Computed values

With HISS, we obtain for a Si dangling bond (backed by two Si and one O) with Al in place of the Si near the interface of HfO2/SiO2 on Si(001) (0.6 Å into the Si from interface 1, the upper (001) face of Si against SiO2) (remark: one site in one model; a hybrid's energy for a metal is a doubtful reference; not checked against measurements) a passivation reaction energy (negative if exothermic) exchanging atoms with fcc Al and Si (Fermi level at mid-gap of Si) of -0.96 eV.
Calculations on a Si dangling bond (backed by one Ge, one O and one Si) with Al in place of the Si near the interface of HfO2/SiO2 on Si0.75Ge0.25(001) strained to Si (Si0.75Ge0.25 side, 0.6 Å from interface 1, i.e. the upper (001) face of Si0.75Ge0.25 meeting SiO2) with HSE06 hybrid DFT (remark: one site in one model; a hybrid's energy for a metal is a doubtful reference; not checked against measurements) yield a passivation reaction energy (negative if exothermic) exchanging atoms with fcc Al and Si (Fermi level at mid-gap of Si0.75Ge0.25) of -1.02 eV.